Computed values

We ran r2SCAN+rVV10 on a P atom (bonded to 3 H, and to W of the surface) of intact adsorbed PH3 on W(110) (clean surface) (at a coverage of 0.88/nm²) (remark: at best metastable, as a reacted form is lower) and found that its minimum P–H bond length is 1.41 Å, its maximum P–H bond length is 1.42 Å, its phosphorus–tungsten bond distance to the surface is 2.47 Å and its vertical distance above the highest heavy atom of the adsorbate-free surface is 2.5 Å.